DFT results

GGA-PBEsol predicts that Hf₃As₂ (Pnma, No. 62) (r2SCAN-optimized geometry with lattice parameters b < c < a) has an a-axis ρ₀λ figure of merit in the constant-mean-free-path approximation of 34.2 ×10⁻¹⁶ Ω m², a ρ₀λ product along b (constant mean free path approximation) of 33.0 ×10⁻¹⁶ Ω m², a (ρ₀λ)_c, constant mean free path of 26.4 ×10⁻¹⁶ Ω m² and a ρ0λ from the directionally averaged conductivity in the constant-mean-free-path approximation of 30.8 ×10⁻¹⁶ Ω m².
r²SCAN predicts that LuRhGe (Pnma, No. 62) (crystal structure from r2SCAN, cell edges b, a, c in order of increasing length) has an a-axis ρ₀λ figure of merit in the constant-mean-free-path approximation of 32.1 ×10⁻¹⁶ Ω m², a ρ₀λ product along b (constant mean free path approximation) of 17.7 ×10⁻¹⁶ Ω m², a (ρ₀λ)_c, constant mean free path of 26.8 ×10⁻¹⁶ Ω m² and a ρ0λ from the directionally averaged conductivity in the constant-mean-free-path approximation of 24.0 ×10⁻¹⁶ Ω m².
HSE predicts that TlMo₆S₈ (R-3, No. 148) (r2SCAN-optimized geometry) has an a-axis ρ₀λ figure of merit in the constant-mean-free-path approximation of 39.1 ×10⁻¹⁶ Ω m², a (ρ₀λ)_c, constant mean free path of 38.7 ×10⁻¹⁶ Ω m² and a ρ0λ from the directionally averaged conductivity in the constant-mean-free-path approximation of 39.0 ×10⁻¹⁶ Ω m².
LAK predicts that full-Heusler Au₂ScAl (remark: not checked against measurements; the lattice has imaginary phonons at 295 K in one or more functionals) has a product of bulk resistivity and electron mean free path, ρ₀λ, for constant mean free path of 10.6 ×10⁻¹⁶ Ω m².
GGA-PBEsol gives cubic Laves phase ZrNi₂ (r2SCAN-optimized geometry) (remark: the lattice has imaginary phonons at 295 K in one or more functionals) a product of bulk resistivity and electron mean free path, ρ₀λ, for constant mean free path of 9.74 ×10⁻¹⁶ Ω m².
TASK predicts that CsCl-type IrAl (remark: not checked against measurements) has a product of bulk resistivity and electron mean free path, ρ₀λ, for constant mean free path of 24.2 ×10⁻¹⁶ Ω m².
HSE gives LaNi₂In (Pmma, No. 51) (crystal structure from r2SCAN, cell edges b, a, c in order of increasing length) an a-axis ρ₀λ figure of merit in the constant-mean-free-path approximation of 18.1 ×10⁻¹⁶ Ω m², a ρ₀λ product along b (constant mean free path approximation) of 15.2 ×10⁻¹⁶ Ω m², a (ρ₀λ)_c, constant mean free path of 21.5 ×10⁻¹⁶ Ω m² and a ρ0λ from the directionally averaged conductivity in the constant-mean-free-path approximation of 17.9 ×10⁻¹⁶ Ω m².
r²SCAN gives V₃CAs (Cmcm, No. 63) (geometry optimized at the r²SCAN level, axis convention a < c < b) an a-axis ρ₀λ figure of merit in the constant-mean-free-path approximation of 10.9 ×10⁻¹⁶ Ω m², a ρ₀λ product along b (constant mean free path approximation) of 17.3 ×10⁻¹⁶ Ω m², a (ρ₀λ)_c, constant mean free path of 11.0 ×10⁻¹⁶ Ω m² and a ρ0λ from the directionally averaged conductivity in the constant-mean-free-path approximation of 12.5 ×10⁻¹⁶ Ω m².